Simulation summary

Calculations on Ru on the Hf site in monoclinic HfO2 (charge 0, spin 1, about C1 symmetry, nucleus: Ru with 6 O at 1.92 to 2.19 Å, part of the defect and with the most spin) with PBEsol on HSE06 geometries (remark: not checked against measurements) yield a quadrupolar coupling constant of ruthenium-101 of -206 MHz.
Calculations on a Ru interstitial defect in Si-I (charge 0, spin 1, about Td symmetry, nucleus: Ru with 10 Si at 2.43 to 2.74 Å, part of the defect and with the most spin) with PBEsol on HSE06 geometries (remark: not checked against measurements) yield a quadrupolar coupling constant of ruthenium-101 of 0.00 MHz.